Formula & Space group & Case & Method & Remark & Result \\
\hline
Ti5Al3 & No. 140 & - & EAM (force field) & - & elastic constant C11 132.4 GPa; elastic constant C12 70.64 GPa; elastic constant C13 53.10 GPa; elastic constant C33 146.3 GPa; elastic constant C44 -5.51 GPa \\
Ga3AlNP3 & Pmm2 & - & HSEsol & - & calculated smallest direct gap 1.352 eV \\
Ca4Mg2As2BiSb & No. 8 & [001] axis strained by +1%, remaining dimensions unchanged & LDA & doubtful & mean electron mass 0.14 m_e \\
Sr2Pd3CuBi4 & No. 115 & - & PBEsol & - & density of states within about 0.2 eV of the Fermi level 0.446 states/eV per atom \\